Simulation summary

monoclinic LaTl₂BiSe₄ in P2/m, monoclinic | hybrid DFT (HSE06) | theoretical band gap: 1.10 eV
monoclinic HfNbC in Cm, monoclinic | DFT (r2SCAN) | theoretical band gap: 0.00 eV
Fe₆Co₅Ni, slab cut parallel to the (101̄0) plane, t_film ≈ 10 Å, surface ∥ parent {211}_cubic | HSE12s | theoretical band gap: 0.00 eV
fcc zirconium | hybrid DFT (HSE06) | theoretical band gap: 0.00 eV; vs measured: Zr (hexagonal, P63/mmc): band gap 0 eV (a metal, no gap)
orthorhombic ZrRh in Cmcm, orthorhombic | hybrid DFT (HSE06) | theoretical band gap: 0.00 eV; vs measured: ZrRh (phase not stated): band gap 0 eV (a metal, no gap)
monoclinic Co₃Ir₃Cu₂Al₆ in Pm, monoclinic | DFT (r2SCAN) | theoretical band gap: 0.00 eV
monoclinic Nb₂Te in C2/m, monoclinic, (110) facet, thickness t = 10.2 Å | hybrid DFT (HSE06) | theoretical band gap: 0.00 eV
monoclinic SnGe₃C in Cm, monoclinic | BLYP | theoretical band gap: 0.00 eV
Sr2AlBiO6 in I4/m, (100) surface, 8.3 Å film | DFT (r2SCAN) | theoretical band gap: 0.41 eV
Cd3HgS4 in Pmn21, (110) surface, 10.8 Å film | hybrid DFT (HSE06) | theoretical band gap: 2.34 eV
tetragonal Ta₂Ru₃IrAl₂ in P4mm, tetragonal, (110) facet, thickness t = 4.3 Å | DFT (r2SCAN) | theoretical band gap: 0.00 eV
tetragonal Tl₂AlGaSe₄ in I4̄2m, tetragonal | hybrid DFT (HSE06) | theoretical band gap: 1.10 eV